Simulation summary

| formula | symmetry | system | theory | result |
|---|---|---|---|---|
| Sc2AsTe | R-3m | - | r2SCAN | resistivity at 300 K 24.6 μΩ cm |
| Nb2TiSiC4 | P3m1, trigonal | +1.6% [11-20] uniaxial strain | SevenNet-l3i5 (machine-learned potential) | volume 13.0 Å³ per atom |
| LaO2 | C2/m, monoclinic | - | PET-OMat-S (machine-learned potential) | lowest optical phonon at the zone centre (negative if imaginary) 95.87 cm⁻¹ |
| BaAlIn2Ge | Imm2, orthorhombic | - | HSE06 | computed band gap 0.00 eV |
| Zr2CrZn3 | R-3m, rhombohedral | - | MACE-MPA-0 (machine-learned potential) | energy of formation -0.14 eV per atom |
| ordered BaMgSe0.5S1.5 | Pmm2, orthorhombic | uniaxial strain ∥ [001]: +2%, transverse dimensions constant | HSE06 | computed band gap 3.05 eV |
| cubic gallium arsenide | - | shear strain of +2.25% between the [001] and [110] directions | AM05 | lowest optical phonon at the zone centre (negative if imaginary) 264.5 cm⁻¹ |
| ZrTiSnS6 | P3m1, trigonal | -1% [11-20] uniaxial strain | r²SCAN+D3(BJ) | computed smallest direct gap 0.774 eV |
| PtAu2Zn | P4/mmm, tetragonal | - | PBEsol | resistivity times mean free path, ρλ (mean over directions) 20.44 10⁻¹⁶ Ω m²; resistivity times mean free path, ρλ (in the basal plane) 16.79 10⁻¹⁶ Ω m²; resistivity times mean free path, ρλ (along c) 36.13 10⁻¹⁶ Ω m²; Poisson's ratio (Hill average) 0.357; longitudinal speed of sound in a polycrystal 3.929 km/s; transverse speed of sound in a polycrystal 1.851 km/s |
| LaTi2Ga4 | I4/mmm | - | PBEsol | energy of formation -0.53 eV per atom |
| Pt9AlGa2 | P-3m1, trigonal | - | HSE06 | volume 14.8 Å³ per atom |
| LaPdAl4Ge2 | R-3m, rhombohedral | - | PBEsol | lowest optical phonon at the zone centre (negative if imaginary) 66.48 cm⁻¹ |
| C3IN | P21/m | - | PET-OMAD-S+D3(BJ) (machine-learned potential) | volume 18.7 Å³ per atom |
| YIn2ScO6 | P1, triclinic | - | r2SCAN | static permittivity 13.5 |
| rhombohedral KNbO3 | R3m | +1.5% uniaxial strain along [1-100] | HSE06 | computed smallest direct gap 4.374 eV |
| NbRh2Al3 | P4/mmm, tetragonal | - | PET-OMat-S (machine-learned potential) | bulk modulus 167 GPa |